Calculated properties

Crystal & System & Functional & Surface formation energy [J/m^2] \\
\hline
monoclinic niobium ditelluride(10-1) & top layer Te, then Nb & r²SCAN+rVV10 & 0.4 \\